Calculated properties

- solid Co(C9H15O2)3 (C9H15O2 has SMILES CCCCC(C(C)=O)=C(C)[O-]), molecular crystal, space group P-1, 2 formula units per primitive cell: rev-vdW-DF2 average cobalt–oxygen bond length 1.880 Å, intermolecular d_min(O···H) 2.31 Å, intermolecular d_min(C···H) 2.64 Å, nearest H–H distance between neighbouring molecules 2.17 Å